First-principles data

Zr₄Si₃Ge [P2/m] was studied in PBE, where its mean atomic volume equals 18.6 Å³ per atom.
Within PBEsol, InGaAsN [Pmm2] is found to have a formation enthalpy of -0.02 eV/atom.